Computed values

- reaction in water in which the HO2⁻ anion oxidizes the Si–H bond of Si(OH)3-H, microsolvated by 3 additional H2O, c(etchant) = 1 mol/L, oxidation in multiple steps: ωB97M-V/SMD//B3LYP-D4 (remark: this method missed its lab check) G_rel of the reactant complex (RC) at 25 °C, with the infinitely separated reactants set to zero -9.5 kJ mol⁻¹, ΔG‡(TS1) vs. separated reactants (Si–O formation, 25 °C) 15.2 kJ mol⁻¹, free energy of the adduct intermediate relative to the isolated reactants at 25 °C 3.2 kJ mol⁻¹, G(product complex) − G(separated reactants) at 25 °C -451.9 kJ mol⁻¹
- amorphous ternary oxide containing gallium and zinc in a mole ratio of 1 to 5, O atom (bonded to 2 Ga and 1 Zn at 1.83 to 2.13 Å), melt-quench model no. 1, without defects: r2SCAN with semicore states (remark: such values missed their lab check; a learned potential made the glass; the sign means little, as η is near 1) ¹⁷O C_Q -5.39 MHz
- O at the Σ13 (31-40)[0001] symmetric tilt grain boundary in hcp Ru, one solute atom per 0.83 nm²: RPBE (remark: only its sign in r2SCAN was checked against measurements; the host has moments that may be an artifact) solute-induced change in the work of separation per solute atom in the Rice-Wang model, solute staying where cleavage leaves it (negative = embrittling) -2.39 eV
- hydroxylated (-111) surface of monoclinic ZrO2 with 4.5 bridging OH groups per nm², Br atom (bonded to Zr of the surface; accepting 2 H bonds from O) of reacted HBr (split into Br (on Zr) and H (on O)), coverage = 0.75/nm2: PBEsol ΔSCF on r2SCAN+rVV10 geometries (remark: not checked against measurements; other products may be lower) Br 3d5/2 core-level shift with respect to H-bound Br in gaseous HBr -4.06 eV